Computed values

1. bare W(110) slab, reaction Ru(tmm)(CO)3 → Ru(tmm)(CO)3* (between the inhibitors; Ru(tmm)(CO)3 = tricarbonyl(trimethylenemethane)ruthenium) at a full inhibitor layer of butanal (bound by butanal → C4H7O* + ½ H2; 4.0 per nm²), less one molecule per cell,, in-plane cell area 1.48 nm², pressure of the gas 10 Pa: transition-state theory on rev-vdW-DF2//r2SCAN+rVV10 (remark: not checked against measurements; from a constrained structure, not a true saddle; the inhibitors move aside, over an unknown barrier; the top may be a constrained point on the way into the layer; the top may be too high; with estimated vibrations) common logarithm of the net per-site reaction rate in s⁻¹ at 150 °C, competition from other reactions ignored -7.0, common logarithm of the net per-site reaction rate in s⁻¹ at 250 °C, competition from other reactions ignored -6.3, common logarithm of the net per-site reaction rate in s⁻¹ at 350 °C, competition from other reactions ignored -5.7
2. amorphous HfO$_{2}$ with 6.7×10¹⁴ OH/cm², reaction O-H* + Hf(NMe2)4 → O-Hf(NMe2)3* + HNMe2 (Hf(NMe2)4 = tetrakis(dimethylamido)hafnium) at a full inhibitor layer of isopropanol (bound by iPrOH + OH* → C3H7O* + H2O; 5.0 per nm²), less one molecule per cell,, in-plane cell area 1.19 nm², pressure of the gas 10 Pa: transition-state theory on HSE06-D3(BJ)//r2SCAN+rVV10 (remark: not checked against measurements; one patch of a glass that a learned potential made; with estimated vibrations) common logarithm of the net per-site reaction rate in s⁻¹ at 150 °C, competition from other reactions ignored -28.6, common logarithm of the net per-site reaction rate in s⁻¹ at 250 °C, competition from other reactions ignored -24.2, common logarithm of the net per-site reaction rate in s⁻¹ at 350 °C, competition from other reactions ignored -21.2
3. amorphous SiO$_{2}$ with 4.1×10¹⁴ OH/cm², reaction O-H* + Ru(EtCp)2 → O-Ru(EtCp)* + EtCpH (Ru(EtCp)2 = bis(ethylcyclopentadienyl)ruthenium) at a full inhibitor layer of pivalic acid (bound by tBuCOOH + OH* → C5H9O2* + H2O; 2.8 per nm²), less one molecule per cell,, in-plane cell area 1.45 nm², pressure of the gas 10 Pa: transition-state theory on r2SCAN+rVV10 (remark: not checked against measurements; an unconfirmed saddle; one patch of a glass that a learned potential made; the slab has a lower form; with estimated vibrations) base-10 logarithm of the reactive sticking coefficient, 250 °C -18.8
4. bare Ru(0001), (cyclopentadienyl)tris(dimethylamido)hafnium adsorbed on a full inhibitor layer of (dimethylamino)trimethylsilane (bound by SiMe3(NMe2) → SiC5H14N* + ½ H2; 1.9 per nm²), 1.57 nm² cell, gas at 10 Pa: transition-state theory on r2SCAN+rVV10 (remark: not checked against measurements; with estimated vibrations) log10 of the fractional coverage of physisorbed or chemisorbed intact molecules in equilibrium with the gas at 250 °C, not counting reactions -8.6
5. clean (100) surface of TiN, reaction [C2H3O2]* + Ru(cymene)(chd) → [C2H3O2]Ru(cymene)* + chd (Ru(cymene)(chd) = (1,3-cyclohexadiene)(p-cymene)ruthenium) at a full inhibitor layer of acetic acid (bound by AcOH → C2H3O2* + ½ H2; 5.6 per nm²), less one molecule per cell,, 1.78 nm² supercell: r2SCAN+rVV10 (remark: not checked against measurements; a spectator ligand has slipped on or left its metal) E(separated products) − E(separated reactants) 2.36 eV
6. bare Cu(111) slab, reaction Ir(MeCp)(chd) → C12H14Ir* + H* (by C-H scission; Ir(MeCp)(chd) = (1,3-cyclohexadiene)(methylcyclopentadienyl)iridium), 0.88 nm² supercell: rev-vdW-DF2//r2SCAN+rVV10 (remark: r2SCAN+rVV10 missed its lab check on barriers) activation barrier from the adsorbed state 1.15 eV, energy of the transition state with respect to the separated reactants 0.48 eV